DFT-r2SCAN run on Ir3Ru3V2 [P-6m2], (10-10) surface finished: surface energy = 2.8 J/m2